First-principles data

silicon carbide [P63mc], silicon on the carbon sublattice at the C core of a basal 90° Shockley partial, 4H polytype, Burgers vector 1/3⟨1-100⟩, line along ⟨11-20⟩, glide plane (0001), core structure: glide set, with the single-period reconstruction, one defect per 12.3 Å of line
functional: r²SCAN
remark: not checked against measurements
core-site defect level (+1/0) above bulk Ev: 0.58 eV
core-site defect level (0/-1) above bulk Ev: 1.56 eV
core-site defect level (-1/-2) above bulk Ev: 2.02 eV
charge transition level ε(+1/0) in the bulk, relative to the VBM: 0.07 eV

silicon [Fd-3m], La on an interstitial site at the Shockley partial with a 90° angle between Burgers vector and dislocation line, Burgers vector 1/6⟨112⟩, line along ⟨110⟩, glide plane (111), core structure: glide set, with the single-period reconstruction, one defect per 15.4 Å of line
functional: HSE06 on r2SCAN geometries
remark: not checked against measurements
charge transition level ε(0/-1) in the bulk, relative to the VBM: 1.00 eV

indium(III) phosphide [F-43m], Si_In at the In core of the perfect 60° dislocation, Burgers vector 1/2⟨110⟩, line along ⟨110⟩, glide plane (111), core structure: glide set, with a 5/7 ring and a single period, one defect per 16.7 Å of line
functional: HSE06 on r2SCAN geometries
remark: not checked against measurements; includes the potential of a charged line, which depends on the cell
core-site defect level (+1/-1) above bulk Ev: 1.12 eV

gallium(III) arsenide [F-43m], Ga-site P in the core of the 30° Ga-core Shockley partial, Burgers vector 1/6⟨112⟩, line along ⟨110⟩, glide plane (111), core structure: glide set, with its core atoms paired along the line, one defect per 16.0 Å of line
functional: r²SCAN
remark: not checked against measurements; includes the potential of a charged line, which depends on the cell
core-site defect level (+2/+1) above bulk Ev: 0.62 eV
core-site defect level (+1/0) above bulk Ev: 0.77 eV

aluminum antimonide [F-43m], Al-site Cd in the core of the 30° Al-core Shockley partial, Burgers vector 1/6⟨112⟩, line along ⟨110⟩, glide plane (111), core structure: glide set, with its core atoms paired along the line, one defect per 17.5 Å of line
functional: HSE06 on r2SCAN geometries
remark: not checked against measurements; includes the potential of a charged line, which depends on the cell
core-site defect level (+1/-1) above bulk Ev: 0.75 eV

Ge [Fd-3m], Ag on Ge's site at the perfect screw dislocation, Burgers vector 1/2⟨110⟩, line along ⟨110⟩, core structure: glide set, reconstructed with a double period, one defect per 16.1 Å of line
functional: HSE06 on r2SCAN geometries
remark: not checked against measurements; an electronic state is unsure
charge transition level ε(-2/-3) in the bulk, relative to the VBM: 0.71 eV

GaSb [F-43m], interstitial O at the Sb core of the 30° Shockley partial, Burgers vector 1/6⟨112⟩, line along ⟨110⟩, glide plane (111), core structure: glide set, with its core atoms paired along the line, one defect per 17.3 Å of line
functional: r²SCAN
remark: not checked against measurements
core-site defect level (0/-2) above bulk Ev: 0.31 eV

gallium(III) phosphide [F-43m], V_Ga at the P core of the Lomer edge dislocation, Burgers vector 1/2⟨110⟩, line along ⟨110⟩, glide plane (001), core structure: 5/7 ring, one defect per 15.4 Å of line
functional: HSE06 on r2SCAN geometries
remark: not checked against measurements; includes the potential of a charged line, which depends on the cell; the crystal between the cell's cores is strongly sheared
core-site defect level (-1/-3) above bulk Ev: 1.25 eV

zinc(II) selenide [F-43m], Cu_Zn at the Se core of the 30° Shockley partial dislocation, b = 1/6⟨112⟩, ξ ∥ ⟨110⟩, slip plane (111), lowest-energy core configuration found, one defect every 16.0 Å along the line
functional: HSE06 on r2SCAN geometries
remark: not checked against measurements; includes the potential of a charged line, which depends on the cell
core-site defect level (+1/-1) above bulk Ev: 1.38 eV